{"compound": "Q³ α-cristobalite SiO2(101) surface (4.9 SiOH nm⁻²)", "system": "band of the C-O stretch of CO bonded to Ru (the lower in wavenumber of 2 such; one mode per cell) at the reacting site after the step O-Ru(C5H5)(CO)2* + H2O → O-Ru(OH)(CO)2* + CpH (earlier: RuCpEt(CO)2 binds at O-H and loses Et as C2H6), computational cell 1.6 nm² in area", "method": "rev-vdW-DF2", "remark": "not checked against measurements; the product may have lower forms", "infrared intensity per cell for polarization perpendicular to the surface [km/mol]": 92}